amorphous W36Si14N50 (a-W36Si14N50), without spin, neighbours within 0.45 Å of the summed covalent radii by DFT-r2SCAN (remark: a learned potential made the glass) => average CN of Si around W 1.10, mean number of tungsten atoms coordinating each W atom 6.73
amorphous W50Si20N30 (a-W50Si20N30), without spin, neighbours within 0.45 Å of the summed covalent radii by DFT-r2SCAN (remark: a learned potential made the glass) => average CN of Si around W 2.56, mean number of tungsten atoms coordinating each W atom 8.21